First-principles data

formula  symmetry  functional  result
orthorhombic Al1 N1 O1 Zn1  Pca2<sub>1</sub>  mBJ  reciprocal of the direction-averaged inverse hole effective mass 1.259 m_e; median optical excitation energy 10.82 eV
cubic Cr1 F6 La1  Fm-3m  HSE06  reciprocal of the direction-averaged inverse hole effective mass 7.641 m_e; highest spin magnetic moment among all atomic sites 2.582 μB